Calculated properties

r2SCAN predicts that a boron–magnesium defect pair (B$_\text{Al}$–Mg$_\text{Al}$) in Al1 N1 (charge -1) (remark: such values missed their lab check, which had only other elements) has an initial-state Al 2p core-level binding-energy shift relative to the perfect crystal (single atom 2.6 Å from the defect center, lower value of the 2 inequivalent sites at that distance) of -0.54 eV, an initial-state ΔE$_{B}$(Al 2p) w.r.t. perfect crystal (avg. of 2 atoms at r = 2.6 Å from defect center, higher-valued of 2 site types at this r) of -0.46 eV, an initial-state chemical shift of the aluminum 2p binding energy for one atom 3.4 Å from the centre of the defect, referenced to the perfect lattice of -0.32 eV, an initial-state chemical shift of the aluminum 2p binding energy for one atom 3.5 Å from the centre of the defect, referenced to the perfect lattice of -0.62 eV, an initial-state Al 2p core-level shift (CLS) in binding energy vs. pristine bulk, mean over 3 atoms 4.0 Å from the defect centre of -0.30 eV and an initial-state chemical shift of the aluminum 2p binding energy for one atom 4.1 Å from the centre of the defect, referenced to the perfect lattice of -0.60 eV.